First-principles data

[LAK] TaNb2SiC4 in P3m1, neutral C interstitial, 32-atom cell, from the pure elements (remark: doubtful: it includes the strain energy of another functional's geometry): energy of formation = 2.06 eV
[r²SCAN] antiperovskite ZnNi3C, point defect Ga_Zn, 1 of 8 replaced: cell parameter a = 3.734 Å, ⟨d_NN⟩ (dopant site, 12-fold coordination) = 2.587 Å, volumetric strain based on volume per atom = 0.181 %
[PBEsol+DMFT] RhMgSr2O6 in I4/m (remark: not the ground state): largest local d moment surviving at long times in the paramagnet = 1.501 μ_B, maximum instantaneous local moment of a d shell = 2.050 μ_B
[GGA-PBEsol] molybdenum disilicide (MoSi2) in Pnma, (001)-oriented surface, 4.2 Å thick layer: calculated band gap = 0.00 eV
[MACE-MPA-0 (machine-learned potential)] Sn2CoTa6 in P31m, neutral point defect H_i, 27-atom cell, chemical potentials of the pure elements (remark: doubtful): energy of formation = -0.48 eV
[HSE06] CaPd2Sn in Pmmn, neutral Pd vacancy, 32-atom cell, from the pure elements (remark: doubtful: it includes the strain energy of another functional's geometry): energy of formation = 1.33 eV
[HSE06] enargite-type copper thiophosphate, point defect Cr_Cu (site 1 of 2), 16.7% Cr substitution: cell parameter a = 7.449 Å, unit-cell edge length b = 6.327 Å, c = 6.129 Å, ⟨d_NN⟩ (dopant site, 4-fold coordination) = 2.466 Å, volumetric strain based on volume per atom = 2.618 %
[GGA-PBEsol] Mo3Ti3Ge2Si in P31m, neutral point defect V_Ge, 27-atom simulation cell: density of states N(E) averaged over approximately E_F ± 0.4 eV = 0.741 states/eV per atom
[LDA] V2S3 in R-3c, (10-11) surface, 9.3 Å film: density of states N(E) averaged over approximately E_F ± 0.2 eV = 0.807 states/eV per atom
[HSE06] AlInAu2Pd2Ti2 in P-4m2, neutral point defect In_Pd, 32-atom simulation cell: density of states N(E) averaged over approximately E_F ± 0.4 eV = 0.364 states/eV per atom
[r²SCAN] GaPtLa2 in P2_1/m, (100)-oriented surface, 17.1 Å thick layer: density of states N(E) averaged over approximately E_F ± 0.2 eV = 0.878 states/eV per atom
[MACE-MPA-0 (machine-learned potential)] Zn3Ta in P4/mmm, point defect W_Ta, 1 of 8 replaced: energy of substitution = 0.52 eV
[HSE06] Ga4InAs5 in Cm: minimum atomic pair distance r_min = 2.451 Å
[GGA-PBEsol] huntite-type Al3NdB4O12, neutral point defect V_B (site 1 of 2), 40-atom simulation cell (remark: doubtful): total magnetization of the cell = 8.209 μ_B, maximum spin magnetic moment on a single atom = 2.742 μ_B
[LDA] SnY4SiS2 in I-4m2 (remark: doubtful: it includes the strain energy of another functional's geometry): formation energy referenced to the I41/amd phases of Y2SiS and Y2SnS = 17.63 meV per atom
[optB88-vdW] NiMoO4 in Cmcm (remark: doubtful): hole conductivity effective mass (directional harmonic mean) = 3.285 mₑ
[GGA-PBEsol] Sn2Ti2S5Se3 in Cm, point defect As_S (site 3 of 4), 1 of 10 replaced: energy of substitution = 1.32 eV
[BEEF-vdW] Al5Co6Ge in Cmmm, (010)-oriented surface, 18.0 Å thick layer: density of states N(E) averaged over approximately E_F ± 0.2 eV = 0.574 states/eV per atom, spin polarisation in the vicinity of the Fermi level = 12.01 %, maximum spin magnetic moment on a single atom = 0.212 μ_B
[r²SCAN] InPt2Y2 in P4/mbm, (100)-oriented surface, 7.7 Å thick layer: surface formation energy = 1.49 J/m²
[HSE06] Cu2CaO3 in Pmmn, point defect Cr_Ca, 1 of 8 replaced (remark: doubtful): energy of substitution = -6.04 eV
[rVV10] BiTeO3I in P2_1/c: formation energy per atom = -1.18 eV atom⁻¹
[HSE06] CoNi4Si10 in C2/m, Sb substituting for Si (site 1 of 5), 1 in 30: density of states N(E) averaged over approximately E_F ± 0.4 eV = 0.187 states/eV per atom
[HSE06] lithium oxide (Li2O) in P4_2/mnm, point defect P_O, 1 of 8 replaced: cell parameter a = 4.473 Å, c = 3.125 Å, ⟨d_NN⟩ (dopant site, 6-fold coordination) = 2.292 Å, volumetric strain based on volume per atom = 12.30 %
[r²SCAN+rVV10] MoPd2 in R-3m: cell volume per atom = 15.0 Å3/atom